Calculated properties

compound  case  functional  remark  result
low-density a-InGaZnO4 (ρ = 5.53 g/cm³)  Zn atom (bonded to 4 O; 3.30 Å from the defect) at an O vacancy holding two H (charge 0; as two H on metals; the missing O was bonded to 3 In and 1 Ga; nearest metals Ga at 1.9 Å, In at 2.3 Å, In at 2.4 Å, In at 2.8 Å and In at 3.6 Å)  LAK on r2SCAN geometries  such values missed their lab check; a learned potential made the glass; includes a lasting rearrangement of the glass  quadrupole coupling C_Q of ⁶⁷Zn -21.1 MHz
amorphous Ga-Zn-O with Ga:Zn = 1:5  Zn atom (bonded to 4 O; 3.57 Å from the defect) at interstitial H (charge -1; as H on metal; nearest metals Zn at 1.7 Å, Zn at 2.0 Å, Zn at 2.2 Å, Zn at 3.0 Å and Ga at 3.2 Å)  r2SCAN meta-GGA  such values missed their lab check; a learned potential made the glass; usually not the lowest form at this charge; the sign means little, as η is near 1  quadrupole coupling C_Q of ⁶⁷Zn -13.5 MHz; field-gradient asymmetry η 0.96
amorphous phase of In-Ga-Zn-O with 3:1:2 cation stoichiometry  Zn atom (bonded to 4 O; 2.91 Å from the defect) at an O vacancy (charge +2; the missing O was bonded to 2 In, 1 Ga and 1 Zn; nearest metals In at 2.1 Å, In at 2.3 Å, Ga at 2.4 Å, Zn at 2.9 Å and Ga at 3.3 Å)  HSE06 on r2SCAN geometries  such values missed their lab check; a learned potential made the glass; includes a lasting rearrangement of the glass  quadrupole coupling C_Q of ⁶⁷Zn -33.5 MHz